First-principles data

[r²SCAN] amorphous InGaZnO4 of low density (4.75 g/cm³), Zn atom (bonded to 4 O; 3.78 Å from the defect) at an O vacancy (charge 0; the missing O was bonded to 3 In and 1 Ga; nearest metals In at 2.0 Å, Ga at 2.0 Å, In at 2.2 Å, In at 2.5 Å and Zn at 3.5 Å) (remark: such values missed their lab check; a learned potential made the glass): ⁶⁷Zn quadrupole coupling constant (C_Q) = 30.4 MHz, EFG asymmetry parameter η = 0.65